{"formula": "Y3VO6", "sg": "#36", "xc": "r2SCAN+U", "maximum phonon frequency [1/cm]": 687, "ωLO,max at Γ [1/cm]": 679, "⟨ωph⟩ [1/cm]": 327, "ΘD from the first moment of the phonon DOS [K]": 628, "largest phonon band gap [1/cm]": 0, "vibrational energy at 0 K [meV per atom]": 60.9}
{"formula": "RbLiNpCl6", "sg": "#163", "xc": "r2SCAN+rVV10", "maximum phonon frequency [1/cm]": 328, "⟨ωph⟩ [1/cm]": 144, "ΘD from the first moment of the phonon DOS [K]": 275, "largest phonon band gap [1/cm]": 21, "vibrational energy at 0 K [meV per atom]": 26.7, "cv at 298 K [J g⁻¹ K⁻¹]": 0.392}
{"formula": "Ag2P3", "sg": "#12", "xc": "r2SCAN meta-GGA", "maximum phonon frequency [1/cm]": 474}
{"formula": "Hf5Sn4", "sg": "#193", "xc": "r2SCAN meta-GGA", "maximum phonon frequency [1/cm]": 233, "⟨ωph⟩ [1/cm]": 124, "ΘD from the first moment of the phonon DOS [K]": 238, "largest phonon band gap [1/cm]": 0, "vibrational energy at 0 K [meV per atom]": 23.1, "cv at 298 K [J g⁻¹ K⁻¹]": 0.159}
{"formula": "ScCoGe", "sg": "#62", "xc": "r2SCAN meta-GGA", "remark": "may be too low, without LO-TO splitting", "maximum phonon frequency [1/cm]": 304}
{"formula": "Rb2Si4O9", "sg": "P63/m", "xc": "r2SCAN meta-GGA", "maximum phonon frequency [1/cm]": 1206, "⟨ωph⟩ [1/cm]": 485, "ΘD from the first moment of the phonon DOS [K]": 930, "largest phonon band gap [1/cm]": 149, "vibrational energy at 0 K [meV per atom]": 90.1, "cv at 298 K [J g⁻¹ K⁻¹]": 0.570}
{"formula": "CuC6O4N8H4", "sg": "P-1", "xc": "r2SCAN+rVV10", "maximum phonon frequency [1/cm]": 3235, "ωLO,max at Γ [1/cm]": 3234, "⟨ωph⟩ [1/cm]": 858, "ΘD from the first moment of the phonon DOS [K]": 1646, "largest phonon band gap [1/cm]": 897, "vibrational energy at 0 K [meV per atom]": 159.6}
{"formula": "LiSrGaN2", "sg": "#12", "xc": "r2SCAN meta-GGA", "maximum phonon frequency [1/cm]": 742, "ωLO,max at Γ [1/cm]": 737, "⟨ωph⟩ [1/cm]": 337, "ΘD from the first moment of the phonon DOS [K]": 647, "largest phonon band gap [1/cm]": 27, "vibrational energy at 0 K [meV per atom]": 62.7}